compound; system; functional; remark; result
TiO2:Y (rutile, 2 Y_Ti + 1 V_O in 12 f.u.); lowest arrangement found, stress-free, space group Pm, the ideal rutile cell's axes a ≤ b, single domain at 0 K and fixed strain; DFT (PBEsol); "the same calculation in r2SCAN+rVV10 missed its lab check; the rutile cell can't hold a distortion that may lower it; functionals disagree on whether it's polar; the soft mode is very sensitive to the pseudopotentials; the cell is polar, so this may be a frozen ferroelectric's response; its symmetry isn't settled; undoped rutile TiO2 comes out much too soft"; "dielectric constant along b between fields of ±1 MV/cm 63.1; induced polarization along b at 1 MV/cm (stiffer sense) 5.36 μC/cm²; ESD at 1 MV/cm along b (stiffer bias polarity) 1.74 J/cm³; change in polarization on applying 1 MV/cm along the softer of the ±b directions 5.64 μC/cm²; stored energy density U under an electric field of 1 MV/cm in the more polarizable sense along b 1.84 J/cm³"
perovskite SrCeO3; stress-free, space group Pnma, pseudocubic axes a ≤ b ≤ c, single domain at 0 K and fixed strain; DFT (PBEsol); not checked against measurements; "dielectric constant along a between fields of ±1 MV/cm 33.9; induced polarization along the a axis at E = 1 MV/cm 2.91 μC/cm²; energy storage density (ESD) for a field of 1 MV/cm parallel to a 1.47 J/cm³"
rutile TiO2 with 4 Ti replaced by In and 4 by Sb in a supercell of 8 formula units; lowest arrangement found, stress-free, space group P-421m, the ideal rutile cell's axes a ≤ b, single domain at 0 K and fixed strain; DFT (PBEsol); "the same calculation in r2SCAN+rVV10 missed its lab check; the gap is narrow, which makes responses unsure; undoped rutile TiO2 comes out much too soft"; "dielectric constant along b between fields of ±1 MV/cm 15.0; b-axis polarization induced by an electric field of 1 MV/cm 1.24 μC/cm²; energy storage density at 1 MV/cm along b 0.62 J/cm³"
rutile TiO2 with 1 Ti replaced by Ga and 1 by P in a supercell of 8 formula units; Cm symmetry, lowest in energy of the configurations tested, zero-stress cell, axes as in ideal rutile (a ≤ b), single domain at constant strain and 0 K; r2SCAN+rVV10 with PBEsol's Born charges and ε∞; "this method missed its lab check; functionals give different space groups; the cell is polar, so this may be a frozen ferroelectric's response; undoped rutile TiO2 comes out much too soft"; "dielectric constant along b between fields of ±1 MV/cm 85.5; induced polarization along b at 1 MV/cm (stiffer sense) 7.47 μC/cm²; ESD at 1 MV/cm along b (stiffer bias polarity) 3.51 J/cm³; change in polarization on applying 1 MV/cm along the softer of the ±b directions 7.49 μC/cm²; stored energy density U under an electric field of 1 MV/cm in the more polarizable sense along b 3.49 J/cm³"
SrTiO3–LaScO3 perovskite superlattice with (111) orientation; 1 and 1 cation planes in turn, stress-free, space group Pc, pseudocubic axes a ≤ b ≤ c, single domain at 0 K and fixed strain; r2SCAN+rVV10 with PBEsol's Born charges and ε∞; "this method missed its lab check; the cell is polar, so this may be a frozen ferroelectric's response; omits the quantum motion that keeps real SrTiO3 non-polar"; "out-of-plane dielectric constant between fields of ±1 MV/cm 42.9; polarization induced by 1 MV/cm (normal to the layers, in the stiffer sense) 3.70 μC/cm²; energy density stored at 1 MV/cm (normal to the layers, in the stiffer sense) 1.84 J/cm³; polarization induced by 1 MV/cm (normal to the layers, in the softer sense) 3.72 μC/cm²; energy density stored at 1 MV/cm (normal to the layers, in the softer sense) 1.86 J/cm³"
perovskite-type BaTiO3; (001) film at +1% biaxial strain, space group Amm2, pseudocubic axes a ≤ b, single domain at 0 K and fixed strain; DFT-LDA; "the same calculation in r2SCAN+rVV10 missed its lab check; the cell is polar, so this may be a frozen ferroelectric's response"; "effective dielectric constant perpendicular to the film plane over a ±1 MV/cm field range 159; P(1 MV/cm) − P(0) along the film normal 14.02 μC/cm²; volumetric energy storage density (ESD) at 1 MV/cm applied across the film thickness 5.34 J/cm³"
rutile cell of 8 TiO2 formula units in which silicon replaces 3 of the titanium atoms; one quasi-random cell, stress-free, space group C2/m, the ideal rutile cell's axes a ≤ b, single domain at 0 K and fixed strain; DFT-LDA; "the same calculation in r2SCAN+rVV10 missed its lab check; functionals give different space groups; undoped rutile TiO2 comes out much too soft"; "dielectric constant along b between fields of ±1 MV/cm 47.5; b-axis polarization induced by an electric field of 1 MV/cm 4.12 μC/cm²; energy storage density at 1 MV/cm along b 2.05 J/cm³"
TiO2 with a rutile-type crystal structure; (001) film at 50% of the full misfit strain on MoO2, space group I-4, ideal rutile axes with a ≤ b, single domain, T = 0 K, constant strain; DFT-LDA; "the same calculation in r2SCAN+rVV10 missed its lab check; the field probably drives it into or near another form; undoped rutile TiO2 comes out much too soft"; "effective dielectric constant perpendicular to the film plane over a ±1 MV/cm field range 453; P(1 MV/cm) − P(0) along the film normal 40.02 μC/cm²; volumetric energy storage density (ESD) at 1 MV/cm applied across the film thickness 25.82 J/cm³"